Cu2 Lu1 O2 Se2 Tm1 (#99) / r2SCAN meta-GGA (remark: 4f levels left out) / convex hull distance ΔE_hull: 31 meV/atom / mass density: 8.69 g/cm3